Computed values

- MoTiN2 [C2/m, No. 12], neutral vacancy on the Mo sublattice (site 3 of 3), 32-site supercell: PBEsol mean outward shift of the defect site's first shell of neighbours 0.047 Å, largest shift of a host atom 0.160 Å
- WHfO5 [Pmma, No. 51], neutral vacancy on the W sublattice, 28-site supercell: PBE mean outward shift of the defect site's first shell of neighbours 0.145 Å, largest shift of a host atom 0.360 Å
- Pb2TeS [R-3m], neutral Te vacancy, 28-atom cell: r2SCAN mean outward shift of the defect site's first shell of neighbours -0.115 Å, largest shift of a host atom 0.146 Å
- WTaSSe3 [P3m1, No. 156], neutral Se-on-W antisite, 24-site supercell: r2SCAN+D3(BJ) mean outward shift of the defect site's first shell of neighbours 0.109 Å, largest shift of a host atom 0.178 Å
- ZrPtSi2 [Pmc21], neutral Si vacancy (next to 2 Pt, 4 Si and 4 Zr), 32-atom cell: PBEsol mean outward shift of the defect site's first shell of neighbours -0.024 Å, largest shift of a host atom 0.090 Å
- zinc metasilicate [R32, No. 155], neutral vacancy on the Si sublattice, 40-site supercell: PBEsol mean outward shift of the defect site's first shell of neighbours 0.218 Å, largest shift of a host atom 0.305 Å
- NdB6 [Pm-3m], neutral Nd vacancy, 28-atom cell: PBEsol mean outward shift of the defect site's first shell of neighbours -0.009 Å, largest shift of a host atom 0.011 Å
- AlGa3P4 [P3m1, No. 156], neutral vacancy on the P sublattice (site 2 of 4), 32-site supercell: PBE mean outward shift of the defect site's first shell of neighbours -0.091 Å, largest shift of a host atom 0.255 Å
- Zn5Cd5S2Te8 [P1, No. 1], neutral vacancy on the Cd sublattice (site 4 of 5), 40-site supercell: PBEsol mean outward shift of the defect site's first shell of neighbours -0.272 Å, largest shift of a host atom 0.343 Å
- TlAgTe [Pnma, No. 62], neutral vacancy on the Tl sublattice, 24-site supercell: r2SCAN mean outward shift of the defect site's first shell of neighbours -0.048 Å, largest shift of a host atom 0.204 Å
- chalcopyrite lithium indium telluride, neutral Te-on-In antisite, 32-site supercell: PBEsol mean outward shift of the defect site's first shell of neighbours 0.266 Å, largest shift of a host atom 0.359 Å
- SnGe13Si2 [P3m1], neutral Ge vacancy (site 8 of 13), 64-atom cell: PBE mean outward shift of the defect site's first shell of neighbours -0.447 Å, largest shift of a host atom 0.507 Å
- CdZn2S3 [P3m1], neutral Cd vacancy, 24-atom cell: r2SCAN mean outward shift of the defect site's first shell of neighbours -0.163 Å, largest shift of a host atom 0.207 Å
- MoW2 [P-3m1, No. 164], neutral Mo-on-W antisite, 27-site supercell: PBEsol mean outward shift of the defect site's first shell of neighbours -0.002 Å, largest shift of a host atom 0.003 Å
- kyawthuite (bismuth antimonate), neutral Sb-on-Bi antisite, 36-site supercell: r2SCAN mean outward shift of the defect site's first shell of neighbours -0.023 Å, largest shift of a host atom 0.101 Å
- niobium gallium carbide MAX phase [P63/mmc, No. 194], neutral vacancy on the Ga sublattice, 32-site supercell: PBE mean outward shift of the defect site's first shell of neighbours -0.013 Å, largest shift of a host atom 0.080 Å
- SbInSe2Te [R3m], neutral Te vacancy, 35-atom cell: PBE+D3(BJ) mean outward shift of the defect site's first shell of neighbours 0.279 Å, largest shift of a host atom 0.286 Å
- epsilon-gallium selenide, neutral vacancy on the Ga sublattice (site 1 of 2), 32-atom supercell at -0.75% (0001) epitaxial strain: PBE+D3(BJ) mean outward shift of the defect site's first shell of neighbours -0.608 Å, largest shift of a host atom 1.185 Å
- CsCl-type PdAl, neutral vacancy on the Pd sublattice, 32-site supercell: PBEsol mean outward shift of the defect site's first shell of neighbours -0.069 Å, largest shift of a host atom 0.069 Å
- AlGa2N3 [Cm, No. 8], neutral vacancy on the Ga sublattice (site 4 of 4), 24-site supercell: PBEsol mean outward shift of the defect site's first shell of neighbours 0.172 Å, largest shift of a host atom 0.180 Å
- 2H-silicon carbide [P63mc, No. 186], neutral vacancy on the Si sublattice, 48-site supercell: PBE mean outward shift of the defect site's first shell of neighbours 0.172 Å, largest shift of a host atom 0.181 Å
- full-Heusler AlFe2V, neutral vanadium-on-Al antisite, 32-site supercell: PBEsol mean outward shift of the defect site's first shell of neighbours -0.039 Å, largest shift of a host atom 0.039 Å
- SnSi4Ge5 [Cm, No. 8], neutral vacancy on the Ge sublattice (site 3 of 5), 30-site supercell: PBE mean outward shift of the defect site's first shell of neighbours -0.504 Å, largest shift of a host atom 1.945 Å
- Mg2AsI [R3m, No. 160], neutral vacancy on the As sublattice, 28-site supercell: PBE mean outward shift of the defect site's first shell of neighbours -0.091 Å, largest shift of a host atom 0.968 Å